| Formula | Case | Theory | Remark | Infrared band strength per cell for out-of-plane polarisation [km/mol] |
|---|---|---|---|---|
| hydroxylated (101) face of α-cristobalite SiO2 with 4.9 OH nm⁻² present as single silanols | band of the rock of CH3 bonded to C (the higher in wavenumber of 2 such; one mode per cell) at the reacting site after the step O-H* + Hf(MeCp)2Me(OMe) → O-Hf(MeCp)Me(OMe)* + MeCpH, cell area 1.6 nm² | r2SCAN+rVV10 | not checked against measurements; the product may have lower forms | 1.4 |